With PBEsol, we obtain for ordered Ta$_{0.5}$Nb$_{0.5}$ in Cmmm, #65 a distance from Ta to its farthest first-shell neighbor of 2.841 Å. With PBEsol, we obtain for Ba2TiSnO6 in P4/mmm (remark: doubtful: it includes the strain energy of another functional's geometry) a formation energy per atom of -2.8 eV atom⁻¹. With PBEsol, we obtain for YTaO4 in P-4m2 (at 5 GPa) a unit cell dimension a of 3.525 Å, a cell length c of 5.272 Å, a density of 8.463 g/cm^3, a mean nearest-neighbour (NN) spacing of 2.088 Å, a d$_{min}$(O–first shell) of 2.014 Å and a distance from O to its farthest first-shell neighbor of 2.526 Å. In the lab, YTaO4 (phase not stated) at ambient pressure shows a density of 7.5 g/cm³ (Nb-activated phosphor). Calculations on HfNiPb in F-43m, #216 with PBEsol (remark: doubtful: the gap is so narrow that the bands may be inverted) yield an effective mass of electrons of 0.50 m_0. Calculations on alpha-Sr$_{2}$VO$_{4}$ in I4/mmm, #139 with PBEsol yield a N(E) within ~0.2 eV of E$_{F}$ of 0.312 states/eV per atom, a spin polarization ratio near the Fermi energy of 82.72 % and a maximum local spin moment of 0.593 μB. With PBEsol, we obtain for ZrSiSe$_{4}$ in P-4m2, #115 (at 0.5 gigapascals) a unit cell dimension a of 4.403 Å, a cell length c of 6.834 Å, a density of 5.455 g/cm^3, a mean nearest-neighbour (NN) spacing of 2.535 Å and a mean distance between the silicon site and the 8 closest atoms of 2.776 Å. Calculations on VPtSi in F-43m, #216 with PBE yield a N(E) within ~0.2 eV of E$_{F}$ of 0.785 states/eV per atom, a ⟨v$_{F}$⟩ of 1.686 10⁵ m/s, a spin polarization ratio near the Fermi energy of 96.93 % and a maximum local spin moment of 0.971 μB. With LDA, we obtain for Sr2HfRuO6 in C2/m, no. 12 a mean atomic volume of 12 A^3/atom. With LDA, we obtain for rock-salt TiN in Fm-3m (-0.5% uniaxial strain along [001]) (remark: without LO-TO splitting) an ω$_{max}$(Γ) of 568 cm⁻¹. Calculations on TiAlSb2 in P-4m2 with TPSS (remark: doubtful: it includes the strain energy of another functional's geometry) yield a formation energy per atom of 0.1 eV atom⁻¹. Calculations on NbSSe in P6$_{3}$mc, #186 with GFN1-xTB (tight binding) yield a N(E) within ~0.2 eV of E$_{F}$ of 1.491 states/eV per atom. With WC, we obtain for LaRu$_{2}$Ge$_{2}$ in I4/mmm, #139 (+2% biaxial strain parallel to (110)) a N(E) within ~0.2 eV of E$_{F}$ of 0.483 states/eV per atom. With PET-OMat-S (machine-learned potential), we obtain for MgCoO$_{2}$ in P4/mmm, #123 (remark: without LO-TO splitting) an ω$_{max}$(Γ) of 695 cm⁻¹. Calculations on NbZrCrN$_{3}$ in I4mm, #107 (-0.5% biaxial strain parallel to (001)) with PET-OMat-S (machine-learned potential) yield a mean atomic volume of 11 A^3/atom. With MACE-MPA-0 (machine-learned potential), we obtain for RuFe4 in Fmmm a B$_{0}$ of 208 GPa. Calculations on HfNiGeSi in Pmn2$_{1}$, #31 (+1.2% biaxial strain parallel to (010)) with SevenNet-0 (machine-learned potential) (remark: doubtful: it relaxed to a cell whose proportions differ from the given one's by over 8%) yield a mean atomic volume of 16 A^3/atom.